r²SCAN predicts that PbAsO₂I [Cmcm] has a ΔEf of -1.11 eV/atom.

rVV10 gives NiCoS₂ [P-4m2] (remark: not the ground state) a ΔEf of -0.39 eV/atom.

PBEsol predicts that Ti₄NbCo₅ [P4/mmm] has a ΔEf of -0.36 eV/atom.

vdW-DF2 predicts that HgZn₃O₄ [P-4m2] has a ΔEf of -1.32 eV/atom.

r²SCAN predicts that Zr₂PdAu₃Al₂ [P3m1] has a ΔEf of -0.69 eV/atom.

SevenNet-l3i5 (machine-learned potential) gives Sr₂YAlAg₂Se₆ [Cm] a ΔEf of -1.24 eV/atom.

r2SCAN+D3(BJ) gives Cs₂NaScH₆ [Fm-3m] a ΔEf of -0.41 eV/atom.

r²SCAN gives Mg₂SnGeO₆ [R3] a ΔEf of -2.31 eV/atom.